1. Sc2Rh5B2Ge (P4/mbm), Zr substituting for Sc, 1 in 8: HSE06 energy of substitution 0.47 eV
2. Cs3NaTe4 (Immm), (100) surface, 8.6 Å film: PBEsol+D3 workfunction 2.94 eV
3. Ag2Ba(11-20) slab (P6/mmm), thickness t = 7.2 Å: r2SCAN+SOC N(E) within ~0.2 eV of E_F 0.376 states/eV per atom
4. Al3PAs2(010) slab (Imm2), thickness t = 6.0 Å: r2SCAN EA 5.01 eV
5. SnInAu (P63mc): r2SCAN N(E) within ~0.4 eV of E_F 0.391 states/eV per atom
6. PdFe4Hf5(101) slab (P4/mmm), thickness t = 12.1 Å: PBEsol surface energy 2.75 J/m^2
7. SnCaTeO6 (P312): HISS calculated minimum direct band gap 5.944 eV
8. TlNa2As (P21/m), neutral sodium self-interstitial (Na_i), 32-site supercell: r2SCAN displacement d_max of the most displaced host atom 1.117 Å